Calculated properties

Q: What does r²SCAN give for TlNaK2O3 (P21/c)?
A: The ΔE_f is -1.3 eV/atom.

Task: estimate the vdW-DF-cx result for CuCa3ON2 (P4/mmm).
Answer: ΔE_f -1.4 eV/atom

Q: What does r²SCAN give for MoSc2Ge2 (P4/mbm)?
A: The ΔE_f is -0.7 eV/atom.

Q: What does HSEsol give for BeCd3Te4 (I-42m)?
A: The ΔE_f is -0.5 eV/atom.